SevenNet-0 (machine-learned potential) gives the Zn-Ni-In compound ZnNi2In in P6_3/mmc, #194 a shear modulus (VRH average) of 32.16 GPa, a polycrystalline Young's modulus (Hill) of 88.61 GPa, an elastic stiffness coefficient c11 of 171.1 GPa, an elastic stiffness coefficient c12 of 111.9 GPa, an elastic stiffness coefficient c13 of 91.61 GPa and an elastic stiffness coefficient c33 of 157.5 GPa.
PBEsol gives YScIn2N4 in P2/m a shear modulus (VRH average) of 97.93 GPa, a polycrystalline Young's modulus (Hill) of 249.3 GPa, a polycrystalline Poisson's ratio ν (Hill average) of 0.273, a speed of sound (longitudinal, polycrystalline) of 6.750 km/s and a polycrystalline transverse sound velocity of 3.772 km/s.
SevenNet-l3i5 (machine-learned potential) gives the Pt-Pd-Au compound PtPd6Au in Fm-3m, #225 a shear modulus (VRH average) of 51.29 GPa, a polycrystalline Young's modulus (Hill) of 140.2 GPa, an elastic stiffness coefficient c11 of 212.6 GPa, an elastic stiffness coefficient c12 of 157.0 GPa, an elastic stiffness coefficient c44 of 77.26 GPa and a polycrystalline Poisson's ratio ν (Hill average) of 0.367.
PET-OMat-S+D3(BJ) (machine-learned potential) predicts that CsLiHgSe2 in I-4m2 has a shear modulus (VRH average) of 13.33 GPa, a polycrystalline Young's modulus (Hill) of 33.83 GPa, an elastic stiffness coefficient c11 of 49.51 GPa, an elastic stiffness coefficient c12 of 11.90 GPa, an elastic stiffness coefficient c13 of 16.59 GPa and an elastic stiffness coefficient c33 of 32.83 GPa.